r²SCAN predicts that Sr5CoP4 (C2/m) has a largest atomic moment of 1.97 μB, a magnetisation of 0.00 T and a lead of parallel spins over the best other order of -18 meV per magnetic atom.

r2SCAN+U gives V5Mg11O16 (#166) a largest atomic moment of 2.20 μB, a magnetisation of 0.00 T and a lead of parallel spins over the best other order of -257 meV per magnetic atom.

r²SCAN predicts that CoTa4C2 (#63) has a largest atomic moment of 1.06 μB, a magnetisation of 0.00 T, a size of the spin polarisation at Fermi level of 0.00 % and a lead of parallel spins over the best other order of -10 meV per magnetic atom.

r²SCAN predicts that GaCu2Ba3 (#194) (remark: the magnetic order is undecided) has a largest atomic moment of 0.22 μB, a magnetisation of 0.00 T, a size of the spin polarisation at Fermi level of 0.00 % and a lead of parallel spins over the best other order of -2 meV per magnetic atom.